First-principles data

MgCr2O2(PO4)2 (P1) | r²SCAN+U | EFG tensor eigenvalue Vzz for Mg -2.23 ×10²¹ V/m² | magnesium electric field gradient (EFG) asymmetry parameter 0.72 | magnitude of e²qQ/h at the Mg site 10.7 MHz | highest zero-field quadrupole resonance frequency of the Mg nuclei 2.98 MHz
tetragonal EuRhAl4Si2 (P4/mmm, #123) | DFT-r2SCAN | EFG tensor eigenvalue Vzz for Al 2.55 ×10²¹ V/m² | aluminum electric field gradient (EFG) asymmetry parameter 0.78 | magnitude of e²qQ/h at the Al site 9.03 MHz | highest zero-field quadrupole resonance frequency of the Al nuclei 2.48 MHz | EFG tensor eigenvalue Vzz for Si 1.02 ×10²¹ V/m² | silicon electric field gradient (EFG) asymmetry parameter 0.00
orthorhombic KSrMnO4 (P2_12_12_1, #19) | r²SCAN+U | EFG tensor eigenvalue Vzz for K 1.14 ×10²¹ V/m² | potassium electric field gradient (EFG) asymmetry parameter 0.70 | magnitude of e²qQ/h at the K site 1.66 MHz | highest zero-field quadrupole resonance frequency of the K nuclei 0.897 MHz | EFG tensor eigenvalue Vzz for Sr 4.57 ×10²¹ V/m² | strontium electric field gradient (EFG) asymmetry parameter 0.80
LiYbGaF6 (P-31c) | DFT-r2SCAN | EFG tensor eigenvalue Vzz for Li -0.02 ×10²¹ V/m² | EFG tensor eigenvalue Vzz for Ga 0.53 ×10²¹ V/m² | gallium electric field gradient (EFG) asymmetry parameter 0.00 | magnitude of e²qQ/h at the Ga site 2.21 MHz | highest zero-field quadrupole resonance frequency of the Ga nuclei 1.10 MHz | EFG tensor eigenvalue Vzz for F 8.19 ×10²¹ V/m²
monoclinic Sr(N3)F (P2_1/m, #11) | DFT-r2SCAN | EFG tensor eigenvalue Vzz for Sr 6.90 ×10²¹ V/m² | strontium electric field gradient (EFG) asymmetry parameter 0.42 | magnitude of e²qQ/h at the Sr site 50.9 MHz | highest zero-field quadrupole resonance frequency of the Sr nuclei 8.37 MHz | EFG tensor eigenvalue Vzz for F -0.70 ×10²¹ V/m² | fluorine electric field gradient (EFG) asymmetry parameter 0.13
rhombohedral Rb4Ac3PuTe8 (R-3m, #166) | r²SCAN+rVV10 | EFG tensor eigenvalue Vzz for Ac 6.22 ×10²¹ V/m² | actinium electric field gradient (EFG) asymmetry parameter 0.39
hexagonal CoNi (P-6m2, #187) | DFT-r2SCAN | EFG tensor eigenvalue Vzz for Co 2.44 ×10²¹ V/m² | cobalt electric field gradient (EFG) asymmetry parameter 0.00 | magnitude of e²qQ/h at the Co site 24.7 MHz | highest zero-field quadrupole resonance frequency of the Co nuclei 5.30 MHz | EFG tensor eigenvalue Vzz for Ni 0.81 ×10²¹ V/m² | nickel electric field gradient (EFG) asymmetry parameter 0.00
hexagonal Zr5ZnSb3 (P6_3/mcm, #193) | DFT-r2SCAN | EFG tensor eigenvalue Vzz for Zn -0.72 ×10²¹ V/m² | zinc electric field gradient (EFG) asymmetry parameter 0.00 | magnitude of e²qQ/h at the Zn site 2.13 MHz | highest zero-field quadrupole resonance frequency of the Zn nuclei 0.640 MHz | EFG tensor eigenvalue Vzz for Sb -5.68 ×10²¹ V/m² | antimony electric field gradient (EFG) asymmetry parameter 0.80
orthorhombic LaNiHf2N4 (Cmcm, #63) | DFT-r2SCAN | EFG tensor eigenvalue Vzz for La -11.3 ×10²¹ V/m² | lanthanum electric field gradient (EFG) asymmetry parameter 0.54 | magnitude of e²qQ/h at the La site 56.2 MHz | highest zero-field quadrupole resonance frequency of the La nuclei 11.7 MHz | EFG tensor eigenvalue Vzz for Ni -4.05 ×10²¹ V/m² | nickel electric field gradient (EFG) asymmetry parameter 0.41
tetragonal BaFeSn3 (I4mm, #107) | DFT-r2SCAN | EFG tensor eigenvalue Vzz for Ba 1.69 ×10²¹ V/m² | barium electric field gradient (EFG) asymmetry parameter 0.00 | magnitude of e²qQ/h at the Ba site 9.64 MHz | highest zero-field quadrupole resonance frequency of the Ba nuclei 4.82 MHz | EFG tensor eigenvalue Vzz for Fe -2.76 ×10²¹ V/m² | iron electric field gradient (EFG) asymmetry parameter 0.00
SrAgSn (Pnma) | DFT-r2SCAN | EFG tensor eigenvalue Vzz for Sr 1.14 ×10²¹ V/m² | strontium electric field gradient (EFG) asymmetry parameter 0.18 | magnitude of e²qQ/h at the Sr site 8.38 MHz | highest zero-field quadrupole resonance frequency of the Sr nuclei 1.39 MHz | EFG tensor eigenvalue Vzz for Ag 4.36 ×10²¹ V/m² | silver electric field gradient (EFG) asymmetry parameter 0.32
tetragonal Ba4Zn4Al (P4_2/n, #86) | DFT-r2SCAN | EFG tensor eigenvalue Vzz for Ba -9.34 ×10²¹ V/m² | barium electric field gradient (EFG) asymmetry parameter 0.42 | magnitude of e²qQ/h at the Ba site 53.3 MHz | highest zero-field quadrupole resonance frequency of the Ba nuclei 27.4 MHz | EFG tensor eigenvalue Vzz for Zn -5.23 ×10²¹ V/m² | zinc electric field gradient (EFG) asymmetry parameter 0.04